With HSE06, we obtain for CeNpBr6 [C2/m] a computed least direct gap of 3.38 eV.